Computed values

According to r2SCAN, Tc2Al in I4/mmm has a width of the hyperbolic range of photon energy of 0.00 eV, a chroma C* of 9, a lightness L* of 79, a redness a* of 4, a yellowness b* of -8 and a least plasma energy over polarisations of 4.37 eV.
At the r2SCAN level, Y6AlSi2 in Immm shows a width of the hyperbolic range of photon energy of 0.00 eV, a chroma C* of 1, a lightness L* of 76, a redness a* of 1, a yellowness b* of 1 and a least plasma energy over polarisations of 1.23 eV.
At the r2SCAN+rVV10 level, Cu2HgSnTeSe3 in Cm shows a width of the hyperbolic range of photon energy of 0.00 eV, a chroma C* of 2, a lightness L* of 62, a redness a* of -1, a yellowness b* of 2 and a share of sunlight that a flat surface absorbs of 66 %.
At the r2SCAN+rVV10 level, Ta₅As₄ in No. 87 shows a width of the hyperbolic range of photon energy of 0.00 eV, a chroma C* of 3, a lightness L* of 75, a redness a* of 0.00, a yellowness b* of 3 and a least plasma energy over polarisations of 2.31 eV.
At the r2SCAN level, Mo4N3 in Imm2 shows a width of the hyperbolic range of photon energy of 0.00 eV, a chroma C* of 4, a lightness L* of 78.5, a redness a* of -1, a yellowness b* of 4 and a least plasma energy over polarisations of 3.10 eV.
At the r2SCAN+rVV10 level, Pd₂Zr in No. 139 shows a width of the hyperbolic range of photon energy of 0.00 eV, a chroma C* of 5, a lightness L* of 69, a redness a* of 1, a yellowness b* of -5 and a least plasma energy over polarisations of 3.55 eV.
At the r2SCAN level, Hf3InN in Pm-3m shows a width of the hyperbolic range of photon energy of 0.00 eV, a chroma C* of 16, a lightness L* of 71.5, a redness a* of 1, a yellowness b* of -16 and a least plasma energy over polarisations of 2.42 eV.
According to r2SCAN, Heusler AlMnPd₂ has a width of the hyperbolic range of photon energy of 0.00 eV, a chroma C* of 9.9, a lightness L* of 75, a redness a* of 5, a yellowness b* of 8 and a least plasma energy over polarisations of 7.38 eV.
At the r2SCAN level, CsCl-type TbSb shows a width of the hyperbolic range of photon energy of 0.00 eV, a chroma C* of 8, a lightness L* of 68, a redness a* of -6, a yellowness b* of -6 and a least plasma energy over polarisations of 3.84 eV.
At the r2SCAN level, Sb₄AsTe₇ in No. 164 shows a width of the hyperbolic range of photon energy of 0.00 eV, a chroma C* of 2, a lightness L* of 92, a redness a* of -1, a yellowness b* of -2 and a least plasma energy over polarisations of 1.86 eV.
According to r2SCAN+rVV10, Ge₂SbTe₄ in No. 12 has a width of the hyperbolic range of photon energy of 0.00 eV, a chroma C* of 3, a lightness L* of 81.2, a redness a* of -2, a yellowness b* of -2 and a least plasma energy over polarisations of 2.72 eV.
At the r2SCAN level, Ru₇Co in No. 187 shows a width of the hyperbolic range of photon energy of 0.00 eV, a chroma C* of 1, a lightness L* of 87.9, a redness a* of -1, a yellowness b* of -1 and a least plasma energy over polarisations of 4.59 eV.
According to r2SCAN, Nb₂ZrC in No. 65 has a width of the hyperbolic range of photon energy of 0.00 eV, a chroma C* of 2, a lightness L* of 78.3, a redness a* of 2, a yellowness b* of 0.0 and a least plasma energy over polarisations of 3.05 eV.
At the r2SCAN level, Sc₂LaS₄ in No. 62 shows a width of the hyperbolic range of photon energy of 0.00 eV, a chroma C* of 10, a lightness L* of 49.4, a redness a* of 1, a yellowness b* of -10 and a least plasma energy over polarisations of 1.01 eV.
According to r2SCAN, Co₅MoTi₆ in No. 71 has a width of the hyperbolic range of photon energy of 0.00 eV, a chroma C* of 2, a lightness L* of 79, a redness a* of 1, a yellowness b* of -2 and a least plasma energy over polarisations of 3.27 eV.
According to r2SCAN, W₃B in No. 63 has a width of the hyperbolic range of photon energy of 0.00 eV, a chroma C* of 2, a lightness L* of 79, a redness a* of 0.00, a yellowness b* of 2 and a least plasma energy over polarisations of 3.82 eV.
At the r2SCAN level, Cu₃Th in No. 194 shows a width of the hyperbolic range of photon energy of 0.00 eV, a chroma C* of 6, a lightness L* of 81, a redness a* of 3, a yellowness b* of 6 and a least plasma energy over polarisations of 3.47 eV.
According to r2SCAN, Al₃Ru₂Ni in No. 65 has a width of the hyperbolic range of photon energy of 0.00 eV, a chroma C* of 4, a lightness L* of 73, a redness a* of 4, a yellowness b* of -1 and a least plasma energy over polarisations of 4.15 eV.
At the r2SCAN level, MoMgSc in No. 129 shows a width of the hyperbolic range of photon energy of 0.00 eV, a chroma C* of 1, a lightness L* of 81, a redness a* of -1, a yellowness b* of 1 and a least plasma energy over polarisations of 2.75 eV.
At the r2SCAN level, ZnNi₂Si₂ in No. 164 shows a width of the hyperbolic range of photon energy of 0.00 eV, a chroma C* of 3, a lightness L* of 75, a redness a* of -2, a yellowness b* of -2 and a least plasma energy over polarisations of 5.16 eV.
According to r2SCAN, Nb₃ScC₄ in No. 65 has a width of the hyperbolic range of photon energy of 0.00 eV, a chroma C* of 7, a lightness L* of 68, a redness a* of -3, a yellowness b* of -6 and a least plasma energy over polarisations of 4.94 eV.
At the r2SCAN level, CdCu₂Sm₂ in No. 127 shows a width of the hyperbolic range of photon energy of 0.00 eV, a chroma C* of 8, a lightness L* of 76, a redness a* of -1, a yellowness b* of 8 and a least plasma energy over polarisations of 3.84 eV.
According to r2SCAN, GaPdBa in No. 198 has a width of the hyperbolic range of photon energy of 0.00 eV, a chroma C* of 10, a lightness L* of 79, a redness a* of -5, a yellowness b* of 9 and a least plasma energy over polarisations of 3.07 eV.
At the r2SCAN level, Pt₇Ca₃Si₄ in No. 12 shows a width of the hyperbolic range of photon energy of 0.00 eV, a chroma C* of 3, a lightness L* of 75, a redness a* of 3, a yellowness b* of 0.0 and a least plasma energy over polarisations of 2.57 eV.